Q: What does HSE06 give for KLuO2 [P63/mmc, no. 194]?
A: The calculated minimum vertical gap between the valence and conduction bands is 5.42 eV.

Q: What does HSE06 give for LiTiRuSb [F-43m, no. 216]?
A: The calculated minimum vertical gap between the valence and conduction bands is 2.10 eV.